Computed values

crystal	case	theory	remark	result
methylated amorphous SiO2 (a model of SiOCH), with 2.8 Si-CH3 and 1.4 OH per nm²	reaction OH* + phenol → OPh* + H2O, 1.45 nm² cell	r²SCAN+rVV10	this method missed its lab check on barriers; one patch of a glass that a learned potential made; the slab may have a lower form	activation energy from the adsorbed state 1.46 eV; ΔE‡ relative to the separated reactants 0.62 eV
otherwise H-covered Si(110)	reaction BH3(g) → BH2* + H* (dissociative adsorption; BH2 goes to the Ge atom and H to the Si atom) at two bonded surface atoms (bare Si and bare Ge), 1.25 nm² cell	rev-vdW-DF2//r²SCAN+rVV10	r2SCAN+rVV10 missed its lab check on barriers	activation barrier relative to the adsorbed state 0.09 eV; ΔETS with reactants at infinite separation as reference -1.29 eV; backward reaction barrier 0.32 eV
otherwise Cl-covered Si(001) with a (2×1) reconstruction	reaction GeH3CH3(g) → GeH2CH3* + H* (dissociative adsorption) at the two atoms of one dimer (bare Si and bare Si), 2.36 nm² cell	r²SCAN+rVV10	this method missed its lab check on barriers	activation barrier relative to the adsorbed state 0.29 eV; ΔETS with reactants at infinite separation as reference -0.54 eV; backward reaction barrier 2.12 eV